Calculated properties

Calculations on an m-ZrO2 (-101) slab in vacuum (P21/c, 8 cation layers) (surface peroxide formed by adding 1 O to each face of the 35 Å² cell) with HSE06 on r2SCAN+rVV10 geometries (remark: not checked against measurements; the k-mesh can miss a band edge) yield an IE (higher-E_vac face) of 8.07 eV, an ionization energy of the surface with the lower vacuum level of 6.84 eV, an EEA on the high-vacuum-level side of the film of 3.74 eV, an electron affinity χ at the face with the lower vacuum level of 2.51 eV and a calculated Eg (counting any surface states) of 4.34 eV.